Relaxed structures from a DFT study of the reaction SiH3N(CH3)2* → N(CH3)2* + SiH3* on Ni/Si-terminated NiSi(111) precovered with 8.6 CO per nm²

They can include metastable forms and reference structures, such as a clean host or a free molecule. Learned potentials proposed many of the starting structures, and made any amorphous part.

A slab (C10Ni42O10Si48), relaxed in rev-vdW-DF2 with the first 51 atoms held:
110
Lattice="12.2077 0 0 -3.6401 9.4845 0 0 0 30" pbc="T T F"
Si 10.925 0.632 6
Si 5.643 3.794 6
Si 0.36 6.955 6
Ni 10.224 2.833 6.214
Ni 4.942 5.995 6.214
Ni -0.341 9.156 6.214
Si 5.426 0.475 6.349
Si 0.144 3.637 6.349
Si 7.069 6.798 6.349
Si 1.746 1.488 6.425
Si 8.671 4.65 6.425
Si 3.389 7.811 6.425
Ni 3.874 2.291 6.56
Ni -1.409 5.453 6.56
Ni 5.516 8.614 6.56
Si 8.455 1.331 6.774
Si 3.172 4.492 6.774
Si -2.11 7.654 6.774
Ni 6.365 2.25 7.511
Ni 1.083 5.412 7.511
Ni 8.008 8.573 7.511
Ni -0.119 1.743 7.78
Ni 6.806 4.905 7.78
Ni 1.523 8.066 7.78
Si 9.998 2.662 8.517
Si 4.716 5.824 8.517
Si -0.567 8.985 8.517
Ni 2.372 1.702 8.731
Ni 9.297 4.863 8.731
Ni 4.015 8.025 8.731
Si 6.102 0.357 8.942
Si 4.499 2.505 8.866
Si 0.82 3.518 8.942
Si -0.783 5.667 8.866
Si 7.745 6.68 8.942
Si 6.142 8.828 8.866
Ni 8.229 1.16 9.077
Ni 2.947 4.321 9.077
Ni -2.336 7.483 9.077
Si 0.603 0.2 9.291
Si 7.528 3.361 9.291
Si 2.246 6.522 9.291
Ni 10.721 1.119 10.028
Ni 5.438 4.28 10.028
Ni 0.156 7.441 10.028
Ni 4.236 0.612 10.296
Ni -1.046 3.773 10.296
Ni 5.879 6.934 10.296
Si 2.147 1.531 11.033
Si 9.072 4.692 11.033
Si 3.789 7.854 11.033
Ni 8.356 6.861 11.214
Ni 1.42 3.722 11.262
Ni 6.668 0.622 11.36
Si 8.846 1.394 11.35
Si 5.194 2.413 11.412
Si 3.589 4.551 11.375
Si -1.711 7.684 11.403
Si 6.879 8.707 11.435
Ni 7.304 3.189 11.497
Si -0.102 5.531 11.544
Ni 2.038 6.3 11.607
Ni 0.396 0.006 11.675
Si -0.35 2.233 11.781
Si 6.566 5.398 11.915
Si 1.344 8.556 11.854
Ni 2.891 0.003 12.589
Ni 3.319 2.649 12.621
Ni 4.993 8.93 12.615
Ni 9.621 3.15 12.683
Ni 4.42 6.243 12.76
Ni -1.965 5.744 12.883
Si 8.24 6.67 13.544
Si 6.452 0.624 13.734
Si 1.165 3.49 13.677
Si 7.582 3.63 13.666
Si 9.54 1.174 13.875
Si 2.51 6.787 13.911
Si -1.042 7.553 13.909
Ni 7.489 8.88 13.884
Si 1.059 0.469 13.975
Ni -0.576 2.02 13.989
Si 4.384 4.159 14.016
Ni 0.424 5.735 13.97
Si 4.032 1.307 14.247
Ni 1.084 8.565 14.246
Si 5.487 7.606 14.306
Si -1.368 4.113 14.437
Ni 6.327 5.464 14.395
C 8.081 0.153 14.5
C 2.807 3.239 14.554
Ni 6.087 2.879 15.27
C -1.942 8.59 15.308
O 3.017 2.101 15.403
O 4.668 8.606 15.458
C 3.026 6.337 15.678
C 7.462 8.918 15.667
C 0.322 5.579 15.76
C 1.164 8.685 16.035
C 6.619 5.683 16.143
C 7.57 2.503 16.23
O -1.926 8.52 16.503
C 4.999 3.004 16.719
O 3.333 6.149 16.771
O 7.449 8.969 16.816
O 8.452 2.312 16.94
O 0.348 5.532 16.914
O 1.325 8.791 17.168
O 6.884 5.842 17.251
O 4.49 3.162 17.731
